silver gold cadmium antimonide (AgAuCd2Sb2) (space group R3m) / PBE / DOS within ~0.2 eV of EF 0.301 states/eV per atom
cobalt zinc oxide (CoZnO2) (space group P3m1) / PBE (remark: not the ground state; doubtful) / DOS within ~0.2 eV of EF 0.360 states/eV per atom / near-EF spin polarization -95.90 %